We ran r2SCAN on TaPdAl [P-62c] and found that its density is 10.90 g/cm³, its cohesive energy of the solid is 5.61 eV atom⁻¹ and its density of states at the Fermi energy is 0.30 per eV per atom.
When SnNa$_{2}$TeO$_{6}$ [P2$_{1}$/c] is calculated with r2SCAN, the density is 5.65 g/cm³, the decomposition energy ΔE$_{d}$ (compound minus competing phases) is 43 meV atom⁻¹ and the cohesive energy of the solid is 4.11 eV atom⁻¹.